Relaxed structures from a DFT study of B on Ga's site at the perfect screw dislocation in GaAs (F-43m)

They can include metastable forms and reference structures, such as a clean host or a free molecule. Learned potentials proposed many of the starting structures, and made any amorphous part.

The defect in the dipole's cell (As288BGa287), relaxed in r2SCAN:
576
Lattice="21.2493 -19.6576 2.0034 20.655 19.6576 -2.0062 0 0 16.0337" pbc="T T T"
Ga 30.11 10.221 -0.98
As 27.777 9.461 -0.759
Ga 13.839 6.894 -0.676
As 13.841 9.35 -0.746
As 25.466 6.18 -0.565
Ga 16.149 10.199 -0.6
Ga 23.122 10.263 -0.567
As 16.139 12.66 -0.568
Ga 25.428 13.558 -0.593
As 18.509 6.13 -0.501
Ga 20.82 6.968 -0.485
As 20.808 9.425 -0.527
As 23.11 12.72 -0.505
Ga 18.454 13.486 -0.474
Ga 18.541 3.676 -0.358
As 18.426 15.939 -0.327
Ga 20.727 16.789 -0.296
Ga 40.691 0.402 0.008
As 20.631 19.237 -0.041
Ga 5.784 0.481 0.114
Ga 30.002 0.554 0.283
As 25.701 -3.658 0.391
Ga 14.124 -2.957 0.381
As 5.687 2.921 0.384
Ga 35.98 3.608 0.42
Ga 28.016 -2.815 0.481
As 33.68 2.724 0.589
Ga 8.003 3.695 0.62
As 11.854 -3.886 0.691
As 8.009 6.162 0.734
As 30.403 -6.946 0.843
Ga 11.812 -6.303 0.769
Ga 31.295 6.921 0.881
As 10.334 9.402 0.986
As 31.297 9.387 0.967
As 9.462 -6.979 1.115
Ga 10.329 6.941 1.064
Ga 32.707 -6.136 1.2
As 28.944 6.247 1.209
Ga 12.664 10.18 1.21
As 32.693 -3.65 1.29
As 12.728 2.785 1.332
Ga 28.953 3.827 1.29
Ga 26.616 10.277 1.289
As 15.017 6.095 1.375
Ga 24.303 6.998 1.448
As 17.316 9.396 1.426
As 24.296 9.454 1.42
As 26.616 12.739 1.361
Ga 14.975 13.463 1.434
Ga 7.037 -2.771 1.528
Ga 15.032 3.636 1.522
As 21.991 6.157 1.526
Ga 17.329 6.935 1.477
Ga 19.632 10.226 1.476
As 19.616 12.681 1.527
Ga 21.928 13.519 1.523
As 4.735 -3.64 1.586
Ga 35.026 -2.915 1.587
As 26.664 2.904 1.577
As 10.711 -0.57 1.66
As 19.712 2.852 1.683
Ga 22.015 3.701 1.667
As 21.887 15.972 1.682
As 34.886 -0.475 1.892
Ga 12.946 0.368 1.919
Ga 26.613 0.437 1.904
As 17.508 -0.453 2.024
As 24.345 -0.397 1.986
Ga 2.262 0.437 2
Ga 19.802 0.404 1.971
Ga 37.207 0.375 2.003
As 6.95 -0.335 2.099
As 20.001 -16.807 2.286
Ga 22.306 -15.955 2.304
As 22.197 -3.691 2.289
Ga 17.573 -2.905 2.275
Ga 24.499 -2.837 2.328
As 22.281 -13.501 2.441
As 19.922 -6.989 2.441
Ga 22.232 -6.144 2.446
As 15.271 -3.756 2.402
As 37.167 2.816 2.378
Ga 4.531 3.729 2.405
Ga 17.623 -12.745 2.487
Ga 24.593 -12.663 2.516
As 17.618 -10.288 2.539
As 24.591 -10.205 2.547
Ga 19.932 -9.445 2.49
Ga 15.28 -6.211 2.536
As 15.308 -13.587 2.581
As 26.909 -6.906 2.608
As 29.268 -3.629 2.619
Ga 10.612 -2.918 2.611
Ga 12.967 -9.489 2.749
Ga 26.905 -9.361 2.68
As 9.175 3.012 2.722
Ga 32.478 3.633 2.727
As 12.97 -7.037 2.768
Ga 29.24 -6.098 2.789
As 32.48 6.096 2.826
Ga 30.038 0.599 2.899
Ga 30.116 10.234 3.027
Ga 9.071 0.606 3.067
As 11.522 6.11 3.138
As 33.915 -7.025 3.199
Ga 8.29 -6.106 3.184
As 30.132 3.004 3.245
Ga 11.524 3.641 3.231
Ga 13.84 6.922 3.337
Ga 27.784 7.006 3.271
As 13.83 9.384 3.267
As 27.785 9.461 3.265
As 8.315 -3.634 3.36
Ga 31.565 -2.911 3.363
As 25.469 6.187 3.446
Ga 16.146 10.206 3.418
Ga 23.121 10.254 3.44
Ga 25.425 13.548 3.406
As 18.503 6.118 3.503
Ga 20.816 6.96 3.52
As 20.806 9.417 3.477
As 16.132 12.667 3.46
As 23.11 12.71 3.498
Ga 18.447 13.493 3.542
As 36.209 -3.741 3.58
Ga 3.535 -2.833 3.649
As 16.22 2.811 3.586
Ga 25.491 3.733 3.565
Ga 38.512 -2.9 3.7
As 23.188 2.889 3.69
Ga 18.531 3.661 3.651
As 18.411 15.948 3.696
Ga 20.714 16.795 3.723
As 27.918 -0.333 3.883
As 38.437 -0.45 3.953
As 3.367 -0.394 3.991
As 20.966 -0.422 4.002
Ga 16.27 0.372 3.969
Ga 23.244 0.44 3.974
Ga 40.732 0.403 4.004
As 20.609 19.243 4.006
As 13.941 -0.484 4.069
Ga 5.64 0.436 4.077
Ga 33.899 0.366 4.08
As 23.476 -16.772 4.284
Ga 18.823 -15.998 4.323
As 18.74 -3.726 4.294
Ga 21.041 -2.871 4.266
As 31.666 -0.569 4.322
Ga 18.763 -6.18 4.44
As 25.692 -3.639 4.395
Ga 14.08 -2.929 4.388
As 5.707 2.906 4.394
Ga 35.987 3.635 4.446
As 18.8 -13.542 4.469
As 25.76 -13.475 4.527
Ga 21.112 -12.697 4.455
As 21.104 -10.24 4.496
Ga 23.419 -9.399 4.534
As 16.454 -7.023 4.526
As 23.411 -6.941 4.476
Ga 27.993 -2.768 4.452
Ga 14.147 -12.765 4.633
Ga 16.458 -9.477 4.561
Ga 25.726 -6.098 4.567
As 33.684 2.785 4.629
Ga 28.073 -12.655 4.699
As 14.147 -10.314 4.706
As 28.075 -10.202 4.707
As 11.746 -3.668 4.676
Ga 7.996 3.832 4.68
Ga 11.762 -6.154 4.768
As 7.986 6.255 4.758
Ga 30.401 -9.422 4.938
As 30.41 -6.967 4.856
Ga 31.284 6.936 4.898
As 10.338 9.416 4.997
As 31.291 9.395 4.978
As 9.454 -6.957 5.129
Ga 10.333 6.957 5.071
Ga 32.761 -6.294 5.201
As 28.965 6.159 5.232
As 32.805 -3.88 5.282
Ga 28.959 3.693 5.347
Ga 12.665 10.187 5.254
Ga 26.606 10.287 5.295
As 12.721 2.734 5.369
As 15.012 6.075 5.379
As 17.321 9.38 5.429
As 24.293 9.449 5.429
As 26.6 12.738 5.372
Ga 7.059 -2.815 5.501
Ga 15.029 3.61 5.537
As 21.987 6.158 5.534
Ga 17.327 6.92 5.484
Ga 24.3 6.992 5.46
Ga 19.636 10.22 5.482
As 19.627 12.678 5.53
Ga 14.97 13.477 5.471
Ga 21.939 13.521 5.527
As 4.742 -3.656 5.583
Ga 35.07 -2.945 5.614
As 26.644 2.923 5.588
Ga 9.037 0.552 5.673
As 19.713 2.854 5.688
Ga 22.017 3.705 5.672
As 21.907 15.977 5.681
Ga 26.752 0.485 5.869
As 17.506 -0.459 5.975
As 35.119 -0.5 5.998
As 6.827 -0.393 6.025
As 24.448 -0.378 5.993
Ga 19.789 0.404 5.953
Ga 37.364 0.374 6.032
Ga 12.852 0.327 6.132
Ga 2.257 0.438 6.055
As 20.004 -16.807 6.29
Ga 22.306 -15.959 6.307
As 22.214 -3.679 6.307
Ga 17.564 -2.908 6.271
Ga 24.519 -2.821 6.348
As 22.286 -13.504 6.448
As 15.265 -3.761 6.384
As 37.197 2.812 6.379
Ga 4.529 3.729 6.388
Ga 17.632 -12.732 6.499
Ga 24.597 -12.663 6.525
Ga 19.939 -9.436 6.502
As 19.93 -6.98 6.455
Ga 15.279 -6.215 6.532
Ga 22.242 -6.135 6.459
As 15.319 -13.567 6.604
As 17.625 -10.276 6.553
As 24.589 -10.208 6.554
As 26.9 -6.927 6.61
As 29.22 -3.651 6.595
Ga 12.964 -9.486 6.728
Ga 26.907 -9.384 6.682
As 12.962 -7.031 6.717
As 9.17 2.867 6.654
Ga 29.219 -6.108 6.784
Ga 10.611 -3.02 6.824
Ga 32.435 3.641 6.76
As 32.464 6.102 6.841
As 31.653 -0.59 6.921
Ga 30.113 10.218 7.047
As 10.695 -0.593 7.082
As 11.507 6.102 7.14
Ga 8.272 -6.119 7.206
Ga 31.557 -3.013 7.162
Ga 11.479 3.639 7.205
Ga 27.777 7.017 7.247
As 33.913 -7.017 7.27
As 30.129 2.87 7.329
Ga 13.839 6.89 7.342
As 13.843 9.345 7.272
As 27.778 9.463 7.259
As 8.273 -3.659 7.4
Ga 16.155 10.182 7.421
Ga 23.124 10.262 7.448
Ga 25.43 13.557 7.422
As 18.51 6.128 7.514
As 25.47 6.18 7.455
Ga 20.821 6.967 7.53
As 20.81 9.423 7.488
As 16.153 12.639 7.458
As 23.113 12.719 7.509
Ga 18.462 13.48 7.546
Ga 3.557 -2.826 7.649
As 16.243 2.818 7.602
Ga 25.488 3.725 7.605
As 36.189 -3.718 7.652
Ga 38.496 -2.897 7.731
As 23.182 2.889 7.699
Ga 18.542 3.674 7.659
As 18.436 15.934 7.693
Ga 20.735 16.785 7.723
As 3.479 -0.382 8.003
As 20.95 -0.415 7.999
As 27.799 -0.382 7.976
Ga 33.785 0.325 7.969
Ga 16.43 0.381 7.973
Ga 23.251 0.44 7.956
As 20.655 19.234 7.987
As 14.188 -0.506 8.057
As 38.398 -0.454 8.056
Ga 40.694 0.402 8.06
Ga 5.785 0.481 8.128
As 23.471 -16.767 8.297
Ga 18.838 -15.987 8.331
As 18.727 -3.718 8.3
Ga 21.03 -2.865 8.271
Ga 30.008 0.559 8.32
Ga 18.754 -6.174 8.448
As 25.71 -3.65 8.411
Ga 14.124 -2.957 8.399
As 5.687 2.922 8.401
Ga 35.989 3.61 8.435
As 18.811 -13.535 8.476
As 25.763 -13.471 8.539
Ga 21.12 -12.694 8.461
As 21.11 -10.239 8.505
Ga 23.423 -9.398 8.544
As 16.443 -7.014 8.537
As 23.416 -6.943 8.487
Ga 28.027 -2.8 8.503
Ga 14.134 -12.749 8.646
Ga 16.449 -9.472 8.571
Ga 25.73 -6.104 8.576
As 33.678 2.747 8.596
Ga 8.003 3.696 8.636
Ga 28.071 -12.629 8.744
As 14.127 -10.286 8.716
As 28.077 -10.179 8.732
As 11.854 -3.887 8.709
Ga 11.813 -6.303 8.787
As 8.009 6.162 8.751
As 30.406 -6.938 8.859
Ga 31.301 6.921 8.931
Ga 30.409 -9.405 8.95
As 10.335 9.403 9.001
As 31.3 9.387 9.001
As 9.463 -6.981 9.136
Ga 10.329 6.941 9.08
Ga 32.716 -6.143 9.217
As 28.945 6.253 9.231
Ga 12.665 10.176 9.228
As 32.704 -3.656 9.303
As 12.728 2.784 9.348
Ga 28.957 3.834 9.305
Ga 26.617 10.278 9.307
As 15.017 6.093 9.393
As 17.322 9.385 9.445
As 24.296 9.455 9.437
As 26.616 12.739 9.379
Ga 14.98 13.452 9.446
Ga 7.04 -2.772 9.543
Ga 15.031 3.635 9.539
As 21.991 6.158 9.543
Ga 17.331 6.927 9.494
Ga 24.303 6.999 9.465
Ga 19.636 10.22 9.493
As 19.624 12.675 9.544
Ga 21.934 13.516 9.54
As 4.737 -3.641 9.6
As 26.673 2.907 9.6
Ga 35.001 -2.852 9.671
As 10.711 -0.571 9.676
As 19.712 2.853 9.7
Ga 22.015 3.702 9.685
As 21.897 15.968 9.698
Ga 12.946 0.368 9.935
Ga 26.655 0.441 9.947
As 17.508 -0.452 10.042
As 24.376 -0.389 10.017
Ga 2.279 0.439 10.02
Ga 19.802 0.406 9.99
As 6.954 -0.335 10.112
Ga 37.147 0.379 10.078
As 34.758 -0.387 10.19
As 20.008 -16.804 10.303
Ga 22.311 -15.952 10.321
As 22.205 -3.687 10.308
Ga 17.572 -2.904 10.293
Ga 24.508 -2.831 10.348
As 15.271 -3.755 10.42
As 37.182 2.818 10.388
Ga 4.534 3.731 10.422
As 22.285 -13.497 10.46
Ga 17.627 -12.743 10.503
Ga 24.597 -12.657 10.534
Ga 19.935 -9.442 10.507
As 19.925 -6.986 10.459
Ga 22.236 -6.14 10.464
As 15.313 -13.585 10.599
As 17.621 -10.285 10.557
As 24.598 -10.197 10.564
As 26.925 -6.889 10.624
Ga 15.281 -6.209 10.555
As 29.304 -3.59 10.643
Ga 10.612 -2.918 10.628
Ga 26.913 -9.349 10.697
As 9.175 3.012 10.739
Ga 12.968 -9.486 10.774
As 12.971 -7.035 10.788
Ga 29.259 -6.071 10.806
Ga 32.505 3.563 10.755
Ga 30.133 0.615 10.917
As 32.497 6.044 10.861
Ga 9.074 0.606 11.084
Ga 30.116 10.236 11.052
As 33.919 -7.029 11.217
Ga 8.291 -6.106 11.203
Ga 11.524 3.641 11.247
As 11.523 6.11 11.154
As 30.137 3.019 11.262
Ga 27.781 7.008 11.29
As 13.83 9.383 11.285
As 27.784 9.463 11.284
As 8.315 -3.634 11.377
Ga 31.623 -2.854 11.366
Ga 13.841 6.921 11.354
Ga 16.149 10.198 11.432
Ga 25.426 13.548 11.424
As 18.503 6.117 11.522
As 25.467 6.189 11.464
Ga 20.815 6.96 11.537
As 20.806 9.416 11.496
Ga 23.121 10.254 11.458
As 16.139 12.656 11.468
As 23.111 12.71 11.517
As 36.222 -3.752 11.595
As 16.219 2.812 11.603
Ga 25.49 3.735 11.582
Ga 18.453 13.488 11.555
Ga 38.521 -2.902 11.716
Ga 3.542 -2.833 11.665
As 23.187 2.89 11.708
Ga 18.529 3.66 11.668
As 18.422 15.942 11.707
Ga 20.723 16.792 11.736
As 28.001 -0.326 11.92
As 38.455 -0.452 11.967
As 3.381 -0.394 12.008
As 20.967 -0.421 12.018
Ga 16.267 0.372 11.985
Ga 23.247 0.441 11.991
Ga 40.746 0.405 12.018
As 20.628 19.24 12.012
As 13.938 -0.484 12.086
Ga 5.65 0.438 12.093
B 33.875 0.347 12.151
As 23.48 -16.77 12.302
Ga 18.835 -15.997 12.336
As 18.74 -3.727 12.311
Ga 21.041 -2.871 12.282
As 31.917 -0.458 12.292
As 25.707 -3.632 12.412
Ga 14.079 -2.929 12.405
As 5.709 2.907 12.411
Ga 35.962 3.556 12.443
As 18.8 -13.543 12.486
As 25.762 -13.472 12.544
Ga 21.113 -12.696 12.473
As 21.106 -10.239 12.513
As 16.454 -7.027 12.544
As 23.417 -6.937 12.492
Ga 18.762 -6.182 12.457
Ga 28.013 -2.763 12.48
Ga 16.456 -9.483 12.579
Ga 23.422 -9.396 12.551
Ga 25.733 -6.092 12.583
As 33.716 2.498 12.566
Ga 14.146 -12.777 12.653
Ga 28.075 -12.652 12.716
As 14.146 -10.323 12.726
As 28.077 -10.199 12.723
As 11.745 -3.667 12.695
Ga 7.997 3.833 12.697
Ga 11.76 -6.153 12.788
As 7.988 6.256 12.774
As 30.411 -6.964 12.872
Ga 31.291 6.916 12.912
Ga 30.402 -9.419 12.953
As 10.338 9.417 13.011
As 31.292 9.381 12.995
Ga 10.334 6.958 13.087
As 9.453 -6.955 13.15
Ga 32.759 -6.291 13.213
As 28.964 6.158 13.248
As 32.801 -3.874 13.287
Ga 12.664 10.192 13.269
Ga 26.604 10.288 13.313
As 12.721 2.735 13.386
Ga 28.957 3.692 13.363
As 15.012 6.076 13.397
As 17.32 9.383 13.448
As 24.291 9.45 13.447
As 26.599 12.739 13.391
Ga 7.059 -2.813 13.518
Ga 17.326 6.922 13.502
Ga 24.296 6.994 13.476
Ga 19.636 10.221 13.5
As 19.625 12.678 13.548
Ga 14.965 13.484 13.456
Ga 21.938 13.521 13.545
As 4.744 -3.656 13.601
Ga 35.049 -2.898 13.574
As 26.643 2.92 13.603
Ga 15.029 3.611 13.555
As 21.985 6.159 13.551
As 35.015 -0.413 13.746
Ga 9.038 0.554 13.691
As 19.711 2.854 13.705
Ga 22.014 3.706 13.687
As 21.906 15.977 13.7
Ga 26.77 0.481 13.879
As 17.501 -0.46 13.989
As 6.829 -0.391 14.044
As 24.457 -0.378 14.004
Ga 19.784 0.403 13.966
Ga 37.312 0.388 13.988
Ga 12.852 0.328 14.149
Ga 2.27 0.439 14.068
As 20.009 -16.807 14.308
Ga 22.31 -15.959 14.325
As 22.214 -3.683 14.322
Ga 17.562 -2.909 14.286
As 15.263 -3.764 14.4
Ga 24.519 -2.822 14.36
As 37.193 2.815 14.394
Ga 4.53 3.729 14.405
As 22.287 -13.504 14.465
Ga 17.61 -12.764 14.516
Ga 24.598 -12.662 14.543
Ga 19.929 -9.448 14.519
As 19.926 -6.989 14.471
Ga 15.277 -6.219 14.549
Ga 22.239 -6.14 14.474
As 15.292 -13.626 14.617
As 17.614 -10.3 14.57
As 24.59 -10.207 14.571
As 26.903 -6.926 14.627
As 29.232 -3.651 14.617
Ga 12.962 -9.492 14.745
Ga 26.908 -9.384 14.699
As 12.96 -7.035 14.734
As 9.17 2.869 14.671
Ga 32.448 3.55 14.747
Ga 29.224 -6.108 14.804
Ga 10.61 -3.018 14.842
As 32.468 6.04 14.834
As 31.673 -0.57 14.89
As 10.696 -0.592 15.099
Ga 8.269 -6.113 15.223
Ga 31.568 -2.996 15.169
Ga 11.48 3.641 15.222
As 11.508 6.104 15.156
As 33.907 -7.01 15.284
As 30.123 2.861 15.343
Ga 27.774 7.015 15.261
As 8.272 -3.655 15.418
As 36.19 -3.709 15.6
As 16.243 2.818 15.619
Ga 25.484 3.725 15.617
Ga 38.5 -2.898 15.732
Ga 3.556 -2.826 15.667
As 23.178 2.888 15.712
Ga 33.809 0.331 15.836
As 38.392 -0.453 16.001
As 3.478 -0.383 16.023
As 20.941 -0.418 16.008
As 27.792 -0.396 15.989
Ga 16.43 0.381 15.989
Ga 23.239 0.438 15.958
As 14.188 -0.506 16.074
As 23.472 -16.768 16.315
Ga 18.837 -15.989 16.347
As 18.724 -3.723 16.315
Ga 21.026 -2.868 16.284
As 18.805 -13.54 16.493
Ga 21.115 -12.697 16.476
As 21.106 -10.243 16.521
As 23.411 -6.948 16.503
Ga 18.751 -6.18 16.463
As 25.763 -13.473 16.556
Ga 16.443 -9.483 16.585
Ga 23.419 -9.403 16.56
As 16.439 -7.023 16.552
Ga 25.725 -6.111 16.591
Ga 14.125 -12.774 16.654
As 14.123 -10.305 16.729
As 28.076 -10.182 16.749
Ga 28.071 -12.631 16.76
Ga 30.409 -9.41 16.967
